Simulation summary

According to PBEsol+SOC, CoPdNiSi6 in Imm2 has a density of states within about 0.2 eV of the Fermi energy of 0.168 states/eV per atom.